Simulation summary

Within DFT-HSE06, Te on As's site next to a vacancy of Ga in zinc-blende GaAs (F-43m) (charge 0, spin 1, about C3v symmetry, nucleus: As with 3 Ga at 2.44 to 2.46 Å, with the most spin, mean of 3 alike) (remark: the ground state is unsure; probably depends on the cell's size; the isotropic part lacks core polarization; in a test radical the isotropic part was over 25% off the all-electron value) is found to have a ⁷⁵As A-tensor principal value closest to zero of 122 MHz, an intermediate-magnitude principal value of the ⁷⁵As hyperfine tensor of 126 MHz and a ⁷⁵As hyperfine principal component Azz (largest in magnitude) of 302 MHz.
The As_Si-Se_Si associate in diamond cubic Si (charge 0, spin 1/2, about C3v symmetry, nucleus: As with 3 Si at 2.38 Å, part of the defect, 4.05 Å from the atom with the most spin) was studied in DFT-HSE06 (remark: probably depends on the cell's size; rough, as it's sensitive to the k-mesh; the isotropic part lacks core polarization; in a test radical the isotropic part was over 25% off the all-electron value), where its ⁷⁵As A-tensor principal value closest to zero equals 69.0 MHz, its intermediate-magnitude principal value of the ⁷⁵As hyperfine tensor equals 69.0 MHz and its ⁷⁵As hyperfine principal component Azz (largest in magnitude) equals 70.8 MHz.